formula, case, functional, remark, result
dissociation of CHCCH* into CHCC* and H* on N-terminated ε-TaN(101̄1), -, RPBE//rev-vdW-DF2, not checked against measurements, reaction energy (each species adsorbed separately) -0.21 eV
dissociation of adsorbed CH₃NH into adsorbed CH₃N and H on Rh(111), -, rev-vdW-DF2, not checked against measurements, reaction energy (each species adsorbed separately) -0.52 eV
the reaction Mo(N(CH3)2)* + H* → Mo* + HN(CH3)2* on Mo(111), -, r²SCAN+rVV10//rev-vdW-DF2, this method puts whole depositions too far uphill, reaction energy (each species adsorbed separately) 0.97 eV
amorphous HfO₂ with 6.7 OH/nm², "reaction Hf(NEtMe)4 → HfC12H32N4(H)* (in which the surface's O-H bond parts, with what it took from the surface in brackets; Hf(NEtMe)4 = tetrakis(ethylmethylamido)hafnium) at a full inhibitor layer of acetylacetone (enol) (bound by Hacac + OH* → C5H7O2* + H2O; 3.3 per nm²), less one molecule per cell,, lateral cell area: 1.19 nm²", r²SCAN+rVV10, "not checked against measurements; a product has no bond to the surface, and might desorb; one patch of a glass that a learned potential made", reaction energy (from the separated reactants to the adsorbed products) 0.07 eV
CH₂C(O)CHCCH* → CH₂CCHCCH* + O* on Al/Ir-terminated IrAl(110), -, rev-vdW-DF2, not checked against measurements, reaction energy (each species adsorbed separately) 0.29 eV
reaction MoHCp2* → MoH(Cp)* + (Cp)* on Si-terminated tetragonal MoSi2(112), -, RPBE//rev-vdW-DF2, this method puts whole depositions too far uphill; the surface itself rearranges, reaction energy (each species adsorbed separately) -1.64 eV
HCO* → CH* + O* on Ir(111) precovered with 7.8 O/nm², simulation cell of 1.03 nm² in the surface plane, rev-vdW-DF2, not checked against measurements, reaction energy (each species adsorbed separately) 0.85 eV
the reaction Ti(CH3)2Cl2* + H* → Ti(CH3)Cl2* + CH4* on Al-terminated γ-TiAl(110), -, r²SCAN+rVV10//rev-vdW-DF2, this method puts whole depositions too far uphill; the energy of spin polarization is rev-vdW-DF2's; the slab's lower magnetic state isn't used, reaction energy (each species adsorbed separately) 0.37 eV
a-Zr₂Al₂O₇, "reaction Zr-O + HF → Zr-F + H-O of one molecule with one Zr-O bond, minimum over the sampled bonds of this type", r²SCAN+rVV10, this method missed its lab check on reaction energies; a learned potential made the glass; the search is unsure in glasses with a metal, "reaction energy (from the free gas and the empty glass, negative if favourable) -1.55 eV"
dissociation of adsorbed CH₃O into adsorbed CH₃ and O on Ru(0001), -, optB88-vdW//rev-vdW-DF2, not checked against measurements, reaction energy (each species adsorbed separately) -0.88 eV
H-terminated Si(001)-(2×1) with one subsurface Ge atom directly below the reaction site, "reaction H* + H* → H2(g) (recombinative desorption) at neighbouring atoms of two dimers in one row (Si-H and Si-H), 2.36 nm² slab cell", ωB97M-V//r²SCAN+rVV10, not checked against measurements, "reaction energy (to the separated products) 2.73 eV; reaction energy (to the adsorbed products, before desorption) 2.67 eV; desorption energy of the gaseous product 0.05 eV"
"H-capped silicon (100)-(2×1) surface, one H on each atom of the dimers", "reaction SiHCl3 → SiHCl2* + Cl* (opening one of the surface's Si-Si bonds), lateral cell area: 1.18 nm²", optB88-vdW//r²SCAN+rVV10, not checked against measurements, reaction energy (from the separated reactants to the adsorbed products) -0.21 eV
AlF₂I* → AlF₂* + I* on Al/Ni-terminated NiAl(110), -, r²SCAN+rVV10//rev-vdW-DF2, this method puts whole depositions too far uphill; a bond is so stretched that an adsorbate may be little more than its pieces, reaction energy (each species adsorbed separately) -0.06 eV
the reaction Cu(CH3CH(CH2)CH3)* → Cu* + CH3CH(CH2)CH3* on Al-terminated θ-CuAl2(001), -, RPBE//rev-vdW-DF2, this method puts whole depositions too far uphill; the surface itself rearranges, reaction energy (each species adsorbed separately) 0.01 eV
a-Si₂N₂O, "reaction Si-N + H2 → Si-H + H-N of one molecule with one Si-N bond, minimum over the sampled bonds of this type", r²SCAN+rVV10, this method missed its lab check on reaction energies; a learned potential made the glass, "reaction energy (from the free gas and the empty glass, negative if favourable) -0.72 eV"
dissociation of Al(acac)Cl₂* into AlCl₂* and acac* on Al/Sc-terminated Al₃Sc(111), acac: acetylacetonate, r²SCAN+rVV10//rev-vdW-DF2, this method puts whole depositions too far uphill, reaction energy (each species adsorbed separately) 0.44 eV
bare (111) face of platinum, "reaction Mo(NtBu)2(NMe2)2 → C12H29MoN4* + H* (by C-H scission; Mo(NtBu)2(NMe2)2 = bis(tert-butylimido)bis(dimethylamido)molybdenum), lateral cell area: 1.07 nm²", r²SCAN+rVV10, not checked against measurements; its electronic state is in doubt, reaction energy (from the separated reactants to the adsorbed products) -4.32 eV
reaction Ti(CH₃)* → Ti* + CH₃* on Al-terminated Al₃Ti(110), -, r²SCAN+rVV10//rev-vdW-DF2, this method puts whole depositions too far uphill, reaction energy (each species adsorbed separately) 0.68 eV
dissociation of adsorbed CH₃C(CH)NC(CH₃)(O)O into adsorbed CH₃C(CH)NC(CH₃)O and O on Cu(111), -, r²SCAN+rVV10//rev-vdW-DF2, not checked against measurements, reaction energy (each species adsorbed separately) -0.71 eV
a-Al₂O₃, "reaction Al-O + HBr → Al-Br + H-O of one molecule with one Al-O bond, one bond chosen for a low-lying TS, d(Al–O) = 1.77 Å, ∠Al–O–Al = 91° and 138° from this bond, 4 O on the attacked Al, 3 Al on the leaving O", PBE0-D3(BJ) on r²SCAN+rVV10 geometries, the same calculation in r2SCAN+rVV10 missed its lab check on reaction energies; a learned potential made the glass; other bonds change too; the search is unsure in glasses with a metal; the molecule falls apart with no barrier; the attacked bond doesn't fully break, "reaction energy (from the free gas and the empty glass, negative if favourable) -0.09 eV"
fragmentation of a C6 chain adsorbed on Si-terminated NbSi₂(101̄2) into surface-bound CCCC and C2, chain-C6: a chain of bare carbon atoms, rev-vdW-DF2, not checked against measurements, reaction energy (each species adsorbed separately) -0.01 eV
organosilicate glass (SiCOH) with one methyl group to three Si (modelled as Si30C10O55H30), "reaction Si-CH3 + H2O → Si-OH + CH4 of one molecule with one Si-CH3 bond, at one 1.83 Å bond picked for a low product, with the attacked Si bonded to 3 O and 1 C, and the leaving C to 3 H and 1 Si at angles of 109°, 112° and 113° to the bond", PBE0-D3(BJ) on r²SCAN+rVV10 geometries, the same calculation in r2SCAN+rVV10 missed its lab check on reaction energies; the glass is a bond-switching model, "reaction energy (from the free gas and the empty glass, with the by-product removed to the gas, negative if favourable) -1.30 eV"
dissociation of adsorbed SiFI₂ into SiFI* and I* on Si-terminated CoSi₂(111), -, optB88-vdW//rev-vdW-DF2, not checked against measurements, reaction energy (each species adsorbed separately) -0.29 eV
the reaction AlH2I* → AlH2* + I* on Al/Rh-terminated RhAl(110), -, rev-vdW-DF2, this method puts whole depositions too far uphill; a bond is so stretched that an adsorbate may be little more than its pieces, reaction energy (each species adsorbed separately) -0.21 eV